With hybrid DFT (HSE06), we obtain for Zn in place of Ga at the interface of ZrB2(0001) on GaN(0001) (2.85×10¹⁴ per cm²) (remark: the reference site may not be converged; a lone dopant may differ; an idealized interface; the same calculation in r2SCAN failed its lab check on Si and Ge) a segregation energy (from the interior of GaN) of -1.29 eV.

With DFT (r2SCAN), we obtain for P in place of Si at the interface of Er3Si5(11-21) on Si(001) (1.69×10¹⁴ per cm²) (remark: the reference site may not be converged; a lone dopant may differ; an idealized interface; this method failed its lab check) a segregation energy (from the interior of Si) of -1.34 eV, a segregation energy (from the interior of Er3Si5) of -0.54 eV and a partition energy (inside Er3Si5 less inside Si) of -0.81 eV.

Calculations on Ni_Ti at the TiSi(101)/Si(001) interface (areal density 0.84 × 10¹⁴ cm⁻²) with DFT (r2SCAN) (remark: another sort of site lies lower; an idealized interface; this method failed its lab check) yield a segregation energy (from the interior of TiSi) of -0.53 eV and a shift of the electron barrier (doped less clean) of 0.01 eV.

Calculations on Si(001)/Sc3Si5(11-20) heterointerface with N atoms occupying Si sites (areal density 1.12 × 10¹⁴ cm⁻²) with hybrid DFT (HSE06) (remark: another sort of site lies lower; an idealized interface; the same calculation in r2SCAN failed its lab check) yield a segregation energy (from the interior of Sc3Si5) of -0.16 eV.